First-principles data

Compound  Symmetry  System  Functional  Result
FeSi₂  Cmce  biaxial ε∥ = -1.5%, (100) plane  HSE06 hybrid DFT  longest Si bond length in the first coordination shell 2.544 Å; strain perpendicular to the (100) plane 0.772 %
Ni3Sn-type Ti₃In  -  -1% uniaxial strain parallel to [11̄00]  AM05  DOS near EF (about ±0.2 eV) 0.996 states/eV per atom
TaRuCo₂  I4/mmm  biaxial ε∥ = +1.6%, (001) plane  PET-OMat-S (machine-learned potential)  E(ε) − E(0) 7.744 meV atom⁻¹; average in-plane stress (tensile positive) 5.708 GPa
MgZr₃P  Pm3̄m  -  MS1  DOS near EF (about ±0.2 eV) 0.634 states/eV per atom
NbWMoSe6  P3m1  -  vdW-DF3-opt1  E_form -0.7 eV per atom
CoNiAl2  Pmma  -  LAK  DOS near EF (about ±0.2 eV) 0.544 states/eV per atom
U₂N₂Te  I4/mmm  shear strain of +5.4% between the [100] and [001] directions  BEEF-vdW  net magnetization 0.8 μ_B/atom
Ta₄CoCu₃Al₄  Amm2  P = 20 GPa  MS-PBEl  DOS near EF (about ±0.4 eV) 0.659 states/eV per atom
LaMnRuP₂  F222  -  SevenNet-l3i5 (machine-learned potential)  isotropic aggregate VS 2.193 km/s; θD from elastic constants 283.7 K
C₂₀H₁₈F₂N₂O₄  P1̄  -  HSE06+D3(BJ)  calculated minimum direct band gap 2.183 eV
PbMgSn₃Se₂Te₃  Amm2  biaxial ε∥ = +1%, (001) plane  HSE06 hybrid DFT  calculated VBM–CBM gap 0.7 eV
Y5Ga3N8  C222  -  DFT (PBEsol)  mean atomic volume 13 Å³ per atom